Computed values

[DFT-r2SCAN] Ba3Zn2NpO9 in P-3m1: nearest neighbours (Np–O) = 2.01 Å, nearest neighbours (Zn–O) = 2.01 Å, nearest neighbours (Ba–O) = 2.78 Å
[DFT-r2SCAN] YAgSe2 in Cm: nearest neighbours (Ag–Se) = 2.68 Å, nearest neighbours (Y–Se) = 2.82 Å
[r2SCAN+rVV10] MgH4S2Cl2 in C2/m: nearest neighbours (H–S) = 1.34 Å, nearest neighbours (Mg–Cl) = 2.43 Å
[DFT-r2SCAN] BaRh6Ge3Si in P-6m2: nearest neighbours (Rh–Si) = 2.46 Å, nearest neighbours (Rh–Ge) = 2.55 Å, nearest neighbours (Ba–Ge) = 3.19 Å
[r2SCAN+rVV10] Tl4SeCl2 in I-42d: nearest neighbours (Tl–Cl) = 3.08 Å, nearest neighbours (Tl–Se) = 3.09 Å
[DFT-r2SCAN] La5Rh2Ga in I4/mcm: nearest neighbours (La–Rh) = 2.97 Å, nearest neighbours (La–Ga) = 3.37 Å
[DFT-r2SCAN] Pd7AgP2 in I4/mmm: nearest neighbours (Pd–P) = 2.35 Å, nearest neighbours (Pd–Ag) = 2.80 Å
[r2SCAN+rVV10] Sr2AgBi2 in C2/m: nearest neighbours (Ag–Bi) = 2.87 Å, nearest neighbours (Sr–Bi) = 3.31 Å, nearest neighbours (Sr–Ag) = 3.33 Å
[r2SCAN+rVV10] C8H9NO2S in P-1: nearest neighbours (H–N) = 1.04 Å, nearest neighbours (C–H) = 1.08 Å, nearest neighbours (C–O) = 1.25 Å, nearest neighbours (C–C) = 1.38 Å, nearest neighbours (C–S) = 1.76 Å
[DFT-r2SCAN] V5WMn6 in Cmmm: nearest neighbours (V–Mn) = 2.59 Å, nearest neighbours (W–Mn) = 2.59 Å
[r2SCAN+rVV10] Ba4SbTe2I in P2/m: nearest neighbours (Ba–Sb) = 3.44 Å, nearest neighbours (Ba–Te) = 3.44 Å, nearest neighbours (Ba–I) = 3.57 Å
[DFT-r2SCAN] Nb3Mn2Al3 in Immm: nearest neighbours (Mn–Al) = 2.68 Å, nearest neighbours (Nb–Mn) = 2.73 Å, nearest neighbours (Nb–Nb) = 2.83 Å, nearest neighbours (Nb–Al) = 2.85 Å
[r2SCAN+rVV10] Sr2SnBi4 in P-4m2: nearest neighbours (Sn–Bi) = 2.98 Å, nearest neighbours (Bi–Bi) = 3.28 Å, nearest neighbours (Sr–Bi) = 3.44 Å
[DFT-r2SCAN] PrNpO4 in R-3m: nearest neighbours (Np–O) = 2.12 Å, nearest neighbours (Pr–O) = 2.46 Å
[DFT-r2SCAN] Zr6NbIn5 in Cmmm: nearest neighbours (Zr–In) = 3.00 Å, nearest neighbours (Zr–Nb) = 3.02 Å
[r2SCAN+rVV10] CsRbSnCl4 in I4mm: nearest neighbours (Sn–Cl) = 2.70 Å, nearest neighbours (Rb–Cl) = 3.19 Å, nearest neighbours (Cs–Cl) = 3.35 Å